Computed values

Formula; System; Theory; Remark; Result
a single Zn adatom at a close-packed step of V(110); -; transition-state theory on RPBE with PBEsol's prefactor; "the same calculation in r2SCAN+rVV10 missed its lab check on barriers; the program warned about an electronic state; the prefactor is assumed, and may be tenfold off"; "kex,down per path (T = 25 °C) 18000 s⁻¹; kex,down per path (T = 100 °C) 690000 s⁻¹; kex,down per path (T = 250 °C) 4.4e+07 s⁻¹; kex,down per path (T = 400 °C) 4.4e+08 s⁻¹"
amorphous InGaZnO4 (cooled at 3 K/ps); "In atom (bonded to 5 O; 3.26 Å from the defect) at interstitial H (charge -1; as H on metal; nearest metals Zn at 1.6 Å, Ga at 1.7 Å, Zn at 3.0 Å, Ga at 3.2 Å and In at 3.3 Å)"; HSE06 on r2SCAN geometries; "such values missed their lab check, which had only other elements; a learned potential made the glass; usually not the lowest form at this charge"; nuclear quadrupole interaction constant C_Q(¹¹⁵In) 188 MHz